Pd2Si (P-62m), -3% biaxial strain in the (0001) plane, other dimensions held
functional: DFT-r2SCAN
density of states within about 0.2 eV of the Fermi level: 0.196 states/eV per atom
energy relative to the unstrained cell: 38.18 meV/atom
mean in-plane stress, positive in tension: -15.69 GPa

cubic YSb (Fm-3m), in the YAs lattice
functional: DFT-PBEsol
density of states within about 0.2 eV of the Fermi level: 0.160 states/eV per atom
mean Fermi velocity: 8.219 10⁵ m/s
shear modulus (Hill average): 49.78 GPa
Young's modulus (Hill average): 132.3 GPa
elastic constant C11: 330.0 GPa
elastic constant C12: 28.67 GPa

orthorhombic FeSb$_{2}$ (Pnnm)
functional: DFT-PBEsol
remark: doubtful
density of states within about 0.2 eV of the Fermi level: 0.492 states/eV per atom

monoclinic Ag$_{2}$CuSn (Pm), (001) in-plane biaxial strain of +2.4%
functional: DFT-r2SCAN
density of states within about 0.2 eV of the Fermi level: 0.274 states/eV per atom
mean in-plane stress, positive in tension: 2.012 GPa

TaNbP2 (Pmm2), +0.5% uniaxial strain along [100]
functional: DFT-PBE
density of states within about 0.2 eV of the Fermi level: 0.182 states/eV per atom

hexagonal NaTlIn$_{2}$C$_{2}$ (P-6m2)
functional: DFT-PBEsol
density of states within about 0.2 eV of the Fermi level: 0.249 states/eV per atom
shear modulus (Hill average): 19.73 GPa
Young's modulus (Hill average): 52.40 GPa
elastic constant C11: 118.9 GPa
elastic constant C12: 77.07 GPa
elastic constant C13: 17.70 GPa

trigonal ZrMo$_{3}$N$_{4}$ (P-3m1)
functional: DFT-PBE
density of states within about 0.2 eV of the Fermi level: 0.379 states/eV per atom

trigonal Si$_{3}$Ge$_{2}$Sn (P3m1), +2% [1-100] uniaxial strain
functional: DFT-PBEsol
density of states within about 0.2 eV of the Fermi level: 0.074 states/eV per atom

rhombohedral TaMo$_{3}$ (R-3m)
functional: DFT-PBE
density of states within about 0.2 eV of the Fermi level: 0.466 states/eV per atom
mean Fermi velocity: 7.294 10⁵ m/s

monoclinic Ge$_{3}$C (P2/m), +2.4% biaxial strain parallel to (001), zero out-of-plane strain
functional: DFT-PBE
density of states within about 0.2 eV of the Fermi level: 0.170 states/eV per atom
energy relative to the unstrained cell: 10.96 meV/atom
mean in-plane stress, positive in tension: 3.785 GPa

Zn2MnGe2 (Imm2)
functional: DFT-PBEsol
density of states within about 0.2 eV of the Fermi level: 0.444 states/eV per atom
spin polarisation near the Fermi level: -22.56 %
largest spin moment on one atom: 3.090 μB

MnFe2 (Fmmm)
functional: DFT-PBEsol
density of states within about 0.2 eV of the Fermi level: 1.156 states/eV per atom
mean Fermi velocity: 2.949 10⁵ m/s
spin polarisation near the Fermi level: 49.13 %
largest spin moment on one atom: 2.255 μB

tetragonal SrZn$_{2}$Ge$_{2}$ (I4/mmm), (001) in-plane biaxial strain of -2%
functional: DFT-r2SCAN
density of states within about 0.2 eV of the Fermi level: 0.220 states/eV per atom
energy relative to the unstrained cell: 6.296 meV/atom
mean in-plane stress, positive in tension: -2.546 GPa

rhombohedral GeGa$_{2}$Se$_{2}$Te$_{2}$ (R-3m)
functional: DFT (LDA)
density of states within about 0.2 eV of the Fermi level: 0.418 states/eV per atom

FePdB2 (I-4m2)
functional: DFT-PBEsol
density of states within about 0.2 eV of the Fermi level: 0.644 states/eV per atom
spin polarisation near the Fermi level: -67.62 %
largest spin moment on one atom: 0.881 μB

tetragonal GaGeSbSe$_{4}$ (I-4m2)
functional: DFT-PBE
density of states within about 0.2 eV of the Fermi level: 0.295 states/eV per atom

rhombohedral Ga$_{2}$NAs (R3m), -0.75% [1-100] uniaxial strain
functional: DFT-PBE
density of states within about 0.2 eV of the Fermi level: 0.137 states/eV per atom
energy relative to the unstrained cell: 0.372 meV/atom
uniaxial stress, positive in tension: -0.824 GPa

B2 RuSi, -4.5% [001] uniaxial strain
functional: DFT-PBEsol
remark: doubtful
density of states within about 0.2 eV of the Fermi level: 0.122 states/eV per atom

orthorhombic ZrTa$_{2}$HfN$_{4}$ (Cmmm), under 3 GPa pressure
functional: r2SCAN+rVV10
density of states within about 0.2 eV of the Fermi level: 0.372 states/eV per atom

hexagonal Ag$_{2}$Hg (P6/mmm), in the Ag$_{2}$Bi lattice
functional: DFT-PBE
density of states within about 0.2 eV of the Fermi level: 0.391 states/eV per atom

Heusler MnFe$_{2}$Si, +2.4% [111] uniaxial strain
functional: RPBE
density of states within about 0.2 eV of the Fermi level: 0.987 states/eV per atom
mean Fermi velocity: 1.344 10⁵ m/s
spin polarisation near the Fermi level: 97.40 %
largest spin moment on one atom: 2.410 μB

hexagonal Ti$_{3}$P$_{2}$S$_{3}$ (P-62m)
functional: DFT-r2SCAN
remark: doubtful
density of states within about 0.2 eV of the Fermi level: 0.209 states/eV per atom

hexagonal Ag$_{2}$In (P6$_{3}$/mmc)
functional: DFT-PBE
density of states within about 0.2 eV of the Fermi level: 0.226 states/eV per atom

trigonal CdCu$_{3}$O$_{4}$ (P3m1)
functional: DFT-PBE
density of states within about 0.2 eV of the Fermi level: 0.994 states/eV per atom
spin polarisation near the Fermi level: -20.65 %
largest spin moment on one atom: 0.355 μB